Compound & System & Method & Remark & Result \\
\hline
bare Si(100) p(2×2) surface with tilted dimers & surface Si atom (bonded to 3 Si, and to S of the adsorbate; 0.5 Å below the adsorbate-free surface's top heavy atom) beside intact adsorbed H2S, surface concentration Γ = 0.85 nm⁻² & PBEsol ΔSCF on r2SCAN+rVV10 geometries & its lab check passed, but had no case like this; at best metastable, as a reacted form is lower & BE(Si 2p3/2) relative to E$_{vac}$ of the surface prior to adsorption (single-line experimental calibration) 104.99 eV; XPS chemical shift of Si 2p3/2 from the substrate component 0.65 eV \\
dried amorphous SiO2, with strained, exposed Si and 1.4 free OH per nm² & surface Si atom (bonded to 3 O, and to O of the adsorbate; 1.0 Å below the adsorbate-free surface's top heavy atom) beside reacted EtCOOH (split into C3H5O2 (on Si) and H (on O)), coverage 0.69 per nm² & r2SCAN ΔSCF on r2SCAN+rVV10 geometries & its lab check passed, but had no case like this; one small patch, and a learned potential made the glass; the surface is metastable, as it has a lower form; other products may be lower & BE(Si 2p3/2) relative to E$_{vac}$ of the surface prior to adsorption (single-line experimental calibration) 109.54 eV; XPS chemical shift of Si 2p3/2 from the substrate component 0.73 eV; Si 2p3/2 XPS shift due to initial-state effects, measured from the substrate's own peak 0.71 eV; final-state (screening) contribution to the Si 2p3/2 binding energy shift from the substrate line 0.02 eV \\